Q: What does AMSET (on r2SCAN's bands) give for Ca₂MgZnAs₂Cl₂ (P2₁/m, #11)?
A: The mobility of electrons in the cell is 92.5 cm²/(V s) and the mobility of holes in the cell is 29.5 cm²/(V s).